We ran HSE06 ΔSCF on r2SCAN geometries on a Ga atom (with a share of the trapped electrons; neighbours O at 1.84, 1.91 and 2.00 Å; nearest metal Ga at 2.52 Å; 1.21 Å from the defect) at an O vacancy (charge 0; the missing O was bonded to 2 Ga and 1 Zn; nearest metals Ga at 1.2 Å, Ga at 1.6 Å, Zn at 2.5 Å, Ga at 3.1 Å and Ga at 3.3 Å) in amorphous Ga-Zn oxide (Ga:Zn = 5:1) (remark: not checked against measurements; a learned potential made the glass) and found that its gallium 2p core-level binding energy minus its mean value in the film without defects is -0.37 eV. We ran r2SCAN ΔSCF on a Ga atom (neighbours O at 1.85, 1.89 and 1.94 Å; H at 1.56 Å; nearest metal In at 3.02 Å; 1.56 Å from the defect) at an O vacancy holding one H (charge +1; as H on metal; the missing O was bonded to 3 Ga; nearest metals Ga at 1.6 Å, Ga at 2.8 Å, Ga at 2.9 Å, In at 3.1 Å and Ga at 3.5 Å) in amorphous In-Ga oxide (In:Ga = 1:2) (remark: not checked against measurements; a learned potential made the glass; without the cell's charged background, about 0.2 eV higher per unit of positive charge) and found that its gallium 2p core-level binding energy minus its mean value in the film without defects is -0.09 eV. When a Ga atom (bonded to 3 N at 1.96 to 2.00 Å; 0.0 Å from the defect's centre; 0.7 Å into the GaN from the interface at the Ga face (0001) of GaN) at a Ga dangling bond (backed by three N) (charge 0; spin moment 1 μB; 0.7 Å into the GaN from the interface at the Ga face (0001) of GaN) in a stack of GaN with SiO₂ films on its polar faces is calculated with PBEsol ΔSCF on HSE06 geometries (remark: atoms' shifts narrowly missed their lab check; one small model of the interface; the mean of any spin-split line), the Ga 2p CLS vs. the mean BE in the defect-free GaN interior is -0.43 eV. When a metal with a share of the trapped electrons at interstitial H (charge -1; with two electrons trapped on metals) in amorphous In-Ga-Zn oxide (In:Ga:Zn = 1:2:1) is calculated with LAK ΔSCF on r2SCAN geometries (remark: not checked against measurements; a learned potential made the glass; without the cell's charged background, about 0.2 eV higher per unit of positive charge; some sites may ionize in a larger cell; most sites include a lasting rearrangement of the glass; most sites are probably less stable than at charge +1), the Ga 2p ⟨ΔE_b⟩ over 17 Ga sites (zero at the mean Ga binding energy of the film without defects) is -0.50 eV, the Ga 2p CLS (min. of 17 Ga sites, site BE minus average Ga BE in the defect-free film) is -1.23 eV, the Ga 2p chemical shift with respect to the average Ga 2p binding energy in the defect-free film, highest of 17 sites where that atom is gallium is 0.03 eV, the In 3d ⟨ΔE_b⟩ over 27 In sites (zero at the mean In binding energy of the film without defects) is -0.41 eV, the In 3d CLS (min. of 27 In sites, site BE minus average In BE in the defect-free film) is -0.93 eV and the In 3d chemical shift with respect to the average In 3d binding energy in the defect-free film, highest of 27 sites where that atom is indium is 0.38 eV. When a Ga atom (with a share of the trapped electrons; neighbours O at 1.84, 1.94, 2.06 and 2.21 Å; nearest metal In at 2.69 Å; 1.7 Å from the defect) at an O vacancy holding one H (charge -1; as H on metal; the missing O was bonded to 3 In and 1 Ga; nearest metals Ga at 1.7 Å, In at 2.0 Å, In at 2.4 Å, In at 2.7 Å and In at 2.9 Å) in amorphous indium gallium oxide with an atomic In:Ga ratio of 1:1 is calculated with HSE06 ΔSCF on r2SCAN geometries (remark: not checked against measurements; a learned potential made the glass; the structure isn't a minimum in HSE06; it may ionize in a larger cell; metals trap two of the electrons, and in HSE06 such forms are almost never as stable as charge +1; without the cell's charged background, about 0.2 eV higher per unit of positive charge), the gallium 2p core-level binding energy minus its mean value in the film without defects is -1.09 eV. We ran LAK ΔSCF on r2SCAN geometries on a Ga atom (neighbours O at 1.84, 1.85 and 1.89 Å; H at 1.55 Å; nearest metal Ga at 3.00 Å; 1.55 Å from the defect) at an O vacancy holding two H (charge 0; as two H on metals; the missing O was bonded to 1 In and 2 Ga; nearest metals In at 1.9 Å, Ga at 2.0 Å, Ga at 2.5 Å, Ga at 3.2 Å and Ga at 3.6 Å) in In-Ga-Zn oxide (amorphous, 2:3:1 metal atomic ratio) (remark: not checked against measurements; a learned potential made the glass; includes a lasting rearrangement of the glass) and found that its gallium 2p core-level binding energy minus its mean value in the film without defects is 0.01 eV. We ran PBEsol ΔSCF on HSE06 geometries on a Ga atom (bonded to 1 H at 1.69 Å and 3 O at 1.79 to 1.85 Å; bonded to the added H; 1.0 Å into the amorphous In3GaZn2O8 from the interface) at an O vacancy with added 2 H (charge +2; 0.4 Å into the amorphous In3GaZn2O8 from the interface) in a stack of a-HfO₂ on a-In₃GaZn₂O₈ (remark: atoms' shifts narrowly missed their lab check; one small model of the interface) and found that its ΔE_B(Ga 2p) referenced to the average line position inside the a-In₃GaZn₂O₈ layer without the defect is 0.85 eV, its initial-state term of the Ga 2p XPS chemical shift, measured from the mean peak position within the amorphous In₃GaZn₂O₈ layer of the model without the defect is 1.13 eV and its Ga 2p CLS, screening part (ref. mean line inside defect-free a-In₃GaZn₂O₈) is -0.28 eV. When a Ga atom (neighbours O at 1.83, 1.84 and 1.92 Å; H at 1.60 Å; nearest metal Ga at 3.06 Å; 1.6 Å from the defect) at an O vacancy holding two H (charge +2; as one H on metal and a hydroxyl; the missing O was bonded to 3 Ga; nearest metals Ga at 1.9 Å, Ga at 2.3 Å, Ga at 2.5 Å, Ga at 2.7 Å and Ga at 2.9 Å) in Ga₂O₃ in the amorphous phase is calculated with LAK ΔSCF on r2SCAN geometries (remark: not checked against measurements; a learned potential made the glass; without the cell's charged background, about 0.2 eV higher per unit of positive charge), the gallium 2p core-level binding energy minus its mean value in the film without defects is -0.35 eV. We ran r2SCAN ΔSCF on a Pt substitutional on Ga in CuAu-type In₀.₅Ga₀.₅As (In and Ga in alternate (001) planes (the real alloy is mostly random), charge -1, atom: Ga with 4 As at 2.43 to 2.49 Å, 4.3 Å from the defect) (remark: such values missed their lab check, which had only other elements; one k-point can split like atoms by about 0.3 eV) and found that its Ga 2p core-electron binding energy shift (ΔCEBE) relative to the pristine lattice is -0.41 eV, its initial-state contribution to the Ga 2p core-level shift relative to the perfect crystal is -0.34 eV and its core-hole screening component of the gallium 2p XPS chemical shift vs. the defect-free crystal is -0.07 eV. We ran r2SCAN ΔSCF on HSE06 geometries on a Ga atom (bonded to 5 O at 1.85 to 2.09 Å; 2.2 Å from the defect's centre; 3.2 Å into the amorphous InGaZnO4 from the interface) at interstitial H (charge +1; 1.0 Å into the amorphous InGaZnO4 from the interface) in a stack of a-HfO₂ on a-InGaZnO₄ (remark: atoms' shifts narrowly missed their lab check; one small model of the interface) and found that its Ga 2p core-level shift relative to the same atom in the defect-free structure is 0.68 eV. We ran r2SCAN ΔSCF on HSE06 geometries on a Ga atom (bonded to 1 F at 1.84 Å and 3 N at 1.92 to 1.94 Å; bonded to the added F; 1.0 Å into the GaN from the interface at the Ga face (0001) of GaN) at a Ga dangling bond (backed by three N) with added F (charge 0; 0.2 Å into the GaN from the interface at the Ga face (0001) of GaN) in a stack of Al2SiO5 on GaN(0001) (remark: atoms' shifts narrowly missed their lab check; one small model of the interface) and found that its Ga 2p CLS vs. the mean BE in the defect-free GaN interior is 0.51 eV. We ran HSE06 ΔSCF on a Ga atom (bonded to 4 N at 1.95 to 1.97 Å; 3.5 Å from the defect's centre; 3.9 Å into the Al0.25Ga0.75N from the interface at the N face (000-1) of Al0.25Ga0.75N) at interstitial H (charge +1; 5.1 Å into the Al0.25Ga0.75N from the interface at the N face (000-1) of Al0.25Ga0.75N) in a stack of Al₀.₂₅Ga₀.₇₅N with SiO₂ films on its polar faces (remark: atoms' shifts narrowly missed their lab check; one small model of the interface) and found that its Ga 2p CLS vs. the mean BE in the defect-free Al₀.₂₅Ga₀.₇₅N interior is 0.39 eV. When a Ga atom (neighbours O at 1.81, 1.82, 1.89 and 2.05 Å; nearest metal Zn at 2.81 Å; 2.94 Å from the defect) at an O vacancy (charge +2; the missing O was bonded to 2 Ga and 1 Zn; nearest metals Zn at 2.4 Å, Ga at 2.5 Å, Ga at 2.8 Å, Ga at 2.9 Å and Zn at 3.3 Å) in amorphous gallium zinc oxide with an atomic Ga:Zn ratio of 2:1 is calculated with LAK ΔSCF on r2SCAN geometries (remark: not checked against measurements; a learned potential made the glass; without the cell's charged background, about 0.2 eV higher per unit of positive charge), the gallium 2p core-level binding energy minus its mean value in the film without defects is 0.51 eV. We ran HSE06 ΔSCF on a Ga atom (bonded to 3 N at 1.96 to 1.98 Å; 1.9 Å from the defect's centre; 5.8 Å into the Al0.25Ga0.75N from the interface at the metal face (0001) of Al0.25Ga0.75N) at an N vacancy (charge +1; 5.8 Å into the Al0.25Ga0.75N from the interface at the N face (000-1) of Al0.25Ga0.75N) in a stack of Si3N4 on the polar faces of Al0.25Ga0.75N (remark: atoms' shifts narrowly missed their lab check; one small model of the interface) and found that its Ga 2p core-level shift relative to the same atom in the defect-free structure is 0.27 eV. We ran HSE06 ΔSCF on r2SCAN geometries on a Ga atom (neighbours O at 1.84, 1.87 and 1.88 Å; H at 1.55 Å; nearest metal Zn at 3.04 Å; 1.55 Å from the defect) at interstitial H (charge -1; as H on metal; nearest metals Ga at 1.6 Å, Zn at 1.9 Å, Zn at 3.1 Å, In at 3.2 Å and In at 3.3 Å) in In-Ga-Zn oxide (amorphous, 2:1:3 metal atomic ratio) (remark: not checked against measurements; a learned potential made the glass; usually not the lowest form at this charge; includes a lasting rearrangement of the glass; without the cell's charged background, about 0.2 eV higher per unit of positive charge) and found that its gallium 2p core-level binding energy minus its mean value in the film without defects is -0.26 eV. When Ga on In's site next to N on O's site in bixbyite In2O3 (space group Ia-3) (charge +1, on the In site with 6 O at 2.13 to 2.23 Å, atom: Ga with 1 N at 1.92 Å and 5 O at 1.96 to 2.36 Å, part of the defect) is calculated with r2SCAN ΔSCF (remark: such values missed their lab check, which had only other elements), the Ga 2p XPS chemical shift vs. Ga on the In site (q = 0) is 0.31 eV, the initial-state contribution to the Ga 2p core-level shift relative to substitutional Ga on the In site in charge state 0 is 0.43 eV and the core-hole screening contribution to the Ga 2p binding-energy shift with respect to substitutional Ga_In with charge 0 is -0.12 eV.